Simulation summary

r2SCAN+D3(BJ) run on BaCu2Bi4 intermetallic (Cmmm), (010)-plane biaxial strain: +0.8% finished: maximum first-shell Cu–neighbour separation r_max = 2.548 Å, strain component in the direction normal to (010) = -0.749 %
PBEsol run on Ni2AgCu5 intermetallic (C2/m), (010)-plane biaxial strain: +1% finished: maximum first-shell Cu–neighbour separation r_max = 2.693 Å, strain component in the direction normal to (010) = -0.840 %